DFT results

We ran LAK on r2SCAN geometries on an O atom (bonded to 1 In and 3 Zn; 2.89 Å from the defect) at an O vacancy (charge +2; the missing O was bonded to 1 In and 3 Zn; nearest metals Zn at 2.3 Å, Zn at 2.3 Å, Zn at 2.5 Å, In at 2.5 Å and Zn at 3.0 Å) in indium zinc oxide (amorphous, 1 In per 1 Zn) (remark: such values missed their lab check; a learned potential made the glass) and found that its C_Q (e²qQ/h) of ¹⁷O is 2.09 MHz.
When an O atom (bonded to 4 In; 2.71 Å from the defect) at an O vacancy holding one H (charge +1; as H on metal; the missing O was bonded to 4 In; nearest metals In at 2.0 Å, In at 2.1 Å, In at 2.4 Å, In at 2.4 Å and In at 3.7 Å) in amorphous In2O3 is calculated with LAK on r2SCAN geometries (remark: such values missed their lab check; a learned potential made the glass), the C_Q (e²qQ/h) of ¹⁷O is 1.92 MHz.
When an O atom (bonded to 4 In at 2.15 to 2.26 Å) in amorphous indium gallium zinc oxide with an atomic ratio of In:Ga:Zn = 10:1:1 (sample 4, generated by quenching, no defect introduced) is calculated with LAK on r2SCAN geometries (remark: such values missed their lab check; a learned potential made the glass), the C_Q (e²qQ/h) of ¹⁷O is 2.03 MHz.
When an O atom (bonded to 2 In, 1 Ga and 1 Zn; 3.74 Å from the defect) at interstitial H (charge +1; as a hydroxyl; nearest metals Zn at 2.2 Å, Ga at 2.4 Å, In at 2.7 Å, Ga at 2.8 Å and In at 2.9 Å) in am-InGaZnO$_{4}$ is calculated with HSE06 on r2SCAN geometries (remark: such values missed their lab check; a learned potential made the glass), the C_Q (e²qQ/h) of ¹⁷O is 2.90 MHz.
We ran LAK on r2SCAN geometries on an O atom (bonded to 1 Ga and 3 Zn at 1.90 to 2.13 Å) in amorphous In-Ga-Zn oxide (In:Ga:Zn = 1:1:4) (defect-free, quenched sample 1) (remark: such values missed their lab check; a learned potential made the glass) and found that its C_Q (e²qQ/h) of ¹⁷O is -2.10 MHz.
We ran LAK on r2SCAN geometries on an O atom (bonded to 2 In and 1 Ga; to 2 In, 1 Ga and 1 Zn without the defect; 2.97 Å from the defect) at an O vacancy (charge +2; the missing O was bonded to 2 Ga and 1 Zn; nearest metals Zn at 2.1 Å, Ga at 2.3 Å, Ga at 2.8 Å, Zn at 3.1 Å and In at 3.1 Å) in amorphous indium gallium zinc oxide with an atomic ratio of In:Ga:Zn = 2:1:2 (remark: such values missed their lab check; a learned potential made the glass) and found that its C_Q (e²qQ/h) of ¹⁷O is -3.68 MHz.
We ran DFT (r2SCAN) on an O atom (bonded to 1 In, 1 Ga and 1 Zn; 1.69 Å from the defect) at interstitial H (charge +1; as a hydroxyl; nearest metals Ga at 2.3 Å, Ga at 2.5 Å, Zn at 2.6 Å, In at 2.7 Å and Zn at 3.2 Å) in amorphous indium gallium zinc oxide with an atomic ratio of In:Ga:Zn = 2:2:1 (remark: such values missed their lab check; a learned potential made the glass) and found that its C_Q (e²qQ/h) of ¹⁷O is 4.24 MHz and its quadrupole asymmetry parameter η is 0.40.
When an O atom (bonded to 3 Ga at 1.84 to 1.96 Å) (the lower in coupling of 2 such) in indium gallium oxide (amorphous, 1 In per 2 Ga) (sample 2, generated by quenching, no defect introduced) is calculated with DFT (r2SCAN) (remark: such values missed their lab check; a learned potential made the glass), the C_Q (e²qQ/h) of ¹⁷O is 5.20 MHz and the quadrupole asymmetry parameter η is 0.60.
When an O atom (bonded to 3 In and 1 Ga; 3.65 Å from the defect) at an O vacancy holding one H (charge +1; as H on metal; the missing O was bonded to 2 In and 1 Ga; nearest metals In at 2.1 Å, In at 2.1 Å, Ga at 2.8 Å, Zn at 3.7 Å and Ga at 3.9 Å) in amorphous indium gallium zinc oxide with an atomic ratio of In:Ga:Zn = 2:1:1 is calculated with HSE06 on r2SCAN geometries (remark: such values missed their lab check; a learned potential made the glass; includes a lasting rearrangement of the glass), the C_Q (e²qQ/h) of ¹⁷O is 3.52 MHz.
We ran DFT (r2SCAN) on an O atom (bonded to 1 Ga and 3 Zn at 1.96 to 2.10 Å) in amorphous indium gallium zinc oxide with an atomic ratio of In:Ga:Zn = 4:2:3 (sample 5, generated by quenching, no defect introduced) (remark: such values missed their lab check; a learned potential made the glass) and found that its C_Q (e²qQ/h) of ¹⁷O is 2.96 MHz and its quadrupole asymmetry parameter η is 0.17.
When an O atom (bonded to 2 Ga and 1 Zn; 3.85 Å from the defect) at an O vacancy holding one H (charge +1; as H on metal; the missing O was bonded to 1 In, 1 Ga and 1 Zn; nearest metals Zn at 1.8 Å, In at 2.2 Å, Ga at 2.7 Å, Zn at 3.3 Å and Zn at 3.7 Å) in amorphous indium gallium zinc oxide with an atomic ratio of In:Ga:Zn = 1:3:2 is calculated with DFT (r2SCAN) (remark: such values missed their lab check; a learned potential made the glass), the C_Q (e²qQ/h) of ¹⁷O is 3.99 MHz and the quadrupole asymmetry parameter η is 0.67.
We ran r2SCAN with semicore states on an O atom (bonded to 1 In and 2 Ga at 1.90 to 2.12 Å) in indium gallium oxide (amorphous, 3 In per 1 Ga) (sample 1, generated by quenching, no defect introduced) (remark: such values missed their lab check; a learned potential made the glass) and found that its C_Q (e²qQ/h) of ¹⁷O is 4.70 MHz.
When an O atom (bonded to 2 In and 1 Ga; 2.72 Å from the defect) at an O vacancy holding two H (charge 0; as two H on metals; the missing O was bonded to 2 In and 1 Ga; nearest metals Ga at 1.8 Å, In at 2.1 Å, In at 2.4 Å, Ga at 3.4 Å and Zn at 3.5 Å) in amorphous In-Ga-Zn oxide (In:Ga:Zn = 3:1:2) is calculated with DFT (r2SCAN) (remark: such values missed their lab check; a learned potential made the glass), the C_Q (e²qQ/h) of ¹⁷O is 2.88 MHz and the quadrupole asymmetry parameter η is 0.86.
We ran LAK on r2SCAN geometries on an O atom (bonded to 3 In and 1 Zn; 2.74 Å from the defect) at interstitial H (charge +1; as a hydroxyl; nearest metals Zn at 2.4 Å, In at 2.7 Å, Ga at 2.8 Å, In at 2.8 Å and Zn at 3.0 Å) in amorphous In-Ga-Zn oxide (In:Ga:Zn = 5:1:3) (remark: such values missed their lab check; a learned potential made the glass) and found that its C_Q (e²qQ/h) of ¹⁷O is -2.69 MHz.
When an O atom (bonded to 2 In and 1 Ga; 3.29 Å from the defect) at an O vacancy holding two H (charge +2; as one H on metal and a hydroxyl; the missing O was bonded to 3 In and 1 Ga; nearest metals Ga at 1.7 Å, In at 2.3 Å, In at 2.6 Å, In at 2.9 Å and In at 3.3 Å) in amorphous indium gallium zinc oxide with an atomic ratio of In:Ga:Zn = 3:1:1 is calculated with LAK on r2SCAN geometries (remark: such values missed their lab check; a learned potential made the glass), the C_Q (e²qQ/h) of ¹⁷O is 5.42 MHz.
We ran HSE06 on r2SCAN geometries on an O atom (bonded to 2 Ga and 1 Zn; 3.10 Å from the defect) at an O vacancy holding two H (charge 0; as two H on metals; the missing O was bonded to 2 Ga and 2 Zn; nearest metals Ga at 1.9 Å, Zn at 2.3 Å, Zn at 2.7 Å, Zn at 3.0 Å and Ga at 3.0 Å) in gallium zinc oxide (amorphous, 1 Ga per 1 Zn) (remark: such values missed their lab check; a learned potential made the glass) and found that its C_Q (e²qQ/h) of ¹⁷O is 6.50 MHz.
We ran LAK on r2SCAN geometries on an O atom (bonded to 1 In, 2 Ga and 1 Zn; 3.17 Å from the defect) at an O vacancy holding one H (charge +1; as H on metal; the missing O was bonded to 3 Ga; nearest metals Ga at 1.9 Å, Ga at 2.3 Å, Ga at 2.3 Å, Zn at 2.5 Å and Ga at 3.4 Å) in amorphous indium gallium zinc oxide with an atomic ratio of In:Ga:Zn = 1:2:1 (remark: such values missed their lab check; a learned potential made the glass) and found that its C_Q (e²qQ/h) of ¹⁷O is 1.69 MHz.
When an O atom (bonded to 2 In and 2 Zn; 2.83 Å from the defect) at an O vacancy holding one H (charge -1; as H on metal; the missing O was bonded to 1 In, 1 Ga and 2 Zn; nearest metals In at 1.9 Å, Ga at 1.9 Å, Zn at 2.4 Å, Zn at 2.4 Å and Zn at 3.4 Å) in amorphous indium gallium zinc oxide with an atomic ratio of In:Ga:Zn = 2:1:3 is calculated with DFT (r2SCAN) (remark: such values missed their lab check; a learned potential made the glass; it may ionize in a larger cell; metals trap two of the electrons, and in HSE06 such forms are almost never as stable as charge +1), the C_Q (e²qQ/h) of ¹⁷O is 4.61 MHz and the quadrupole asymmetry parameter η is 0.52.
When an O atom (neighbours Ga at 1.92 Å (which has 5 O), Zn at 2.04 Å (4 O), Zn at 2.14 Å (4 O), In at 2.19 Å (6 O); 2.29 Å from the defect) at an O vacancy holding one H (charge +1; as H on metal; the missing O was bonded to 1 In, 1 Ga and 2 Zn; nearest metals Zn at 1.6 Å, In at 2.0 Å, Ga at 2.5 Å, Zn at 3.1 Å and Zn at 3.3 Å) in amorphous In-Ga-Zn oxide (In:Ga:Zn = 1:1:2) is calculated with HSE06 on r2SCAN geometries (remark: such values missed their lab check; a learned potential made the glass; includes a lasting rearrangement of the glass), the C_Q (e²qQ/h) of ¹⁷O is -1.94 MHz and the quadrupole asymmetry parameter η is 0.27.
We ran DFT (r2SCAN) on an O atom (bonded to 1 In, 1 Ga and 2 Zn; 3.59 Å from the defect) at interstitial H (charge -1; as H on metal; nearest metals In at 1.8 Å, In at 2.5 Å, In at 2.9 Å, Zn at 3.3 Å and Zn at 3.5 Å) in amorphous indium gallium zinc oxide with an atomic ratio of In:Ga:Zn = 4:1:1 (remark: such values missed their lab check; a learned potential made the glass; usually not the lowest form at this charge; includes a lasting rearrangement of the glass) and found that its C_Q (e²qQ/h) of ¹⁷O is 2.96 MHz and its quadrupole asymmetry parameter η is 0.45.
When an O atom (bonded to 4 Zn; 3.29 Å from the defect) at an O vacancy holding one H (charge +1; as H on metal; the missing O was bonded to 4 Zn; nearest metals Zn at 1.8 Å, Zn at 2.0 Å, Zn at 2.5 Å, Zn at 3.0 Å and Ga at 3.0 Å) in gallium zinc oxide (amorphous, 1 Ga per 2 Zn) is calculated with DFT (r2SCAN) (remark: such values missed their lab check; a learned potential made the glass), the C_Q (e²qQ/h) of ¹⁷O is -1.87 MHz and the quadrupole asymmetry parameter η is 0.89.
When an O atom (bonded to 1 Ga and 3 Zn; 2.80 Å from the defect) at an O vacancy (charge +2; the missing O was bonded to 1 Ga and 3 Zn; nearest metals Zn at 2.1 Å, Zn at 2.2 Å, Zn at 2.3 Å, Ga at 2.4 Å and Zn at 3.5 Å) in gallium zinc oxide (amorphous, 1 Ga per 5 Zn) is calculated with HSE06 on r2SCAN geometries (remark: such values missed their lab check; a learned potential made the glass; includes a lasting rearrangement of the glass; the sign means little, as η is near 1), the C_Q (e²qQ/h) of ¹⁷O is 3.63 MHz.
When an O atom (bonded to 1 In and 3 Zn; 3.38 Å from the defect) at an O vacancy (charge 0; the missing O was bonded to 4 Zn; nearest metals Zn at 1.5 Å, Zn at 1.8 Å, Zn at 2.0 Å, Zn at 2.4 Å and Zn at 3.2 Å) in indium zinc oxide (amorphous, 1 In per 5 Zn) is calculated with DFT (r2SCAN) (remark: such values missed their lab check; a learned potential made the glass), the C_Q (e²qQ/h) of ¹⁷O is -2.30 MHz and the quadrupole asymmetry parameter η is 0.48.
We ran HSE06 on r2SCAN geometries on an O atom (bonded to 3 In and 1 Ga at 2.11 to 2.28 Å) in indium gallium oxide (amorphous, 1 In per 1 Ga) (sample 4, generated by quenching, no defect introduced) (remark: such values missed their lab check; a learned potential made the glass) and found that its C_Q (e²qQ/h) of ¹⁷O is -2.53 MHz.
We ran HSE06 on r2SCAN geometries on an O atom (bonded to 2 Ga and 2 Zn; 3.30 Å from the defect) at an O vacancy (charge 0; the missing O was bonded to 1 Ga and 2 Zn; nearest metals Zn at 1.6 Å, Ga at 1.6 Å, Zn at 2.2 Å, Zn at 2.6 Å and Ga at 3.3 Å) in amorphous indium gallium zinc oxide with an atomic ratio of In:Ga:Zn = 1:3:6 (remark: such values missed their lab check; a learned potential made the glass; the sign means little, as η is near 1) and found that its C_Q (e²qQ/h) of ¹⁷O is -3.05 MHz.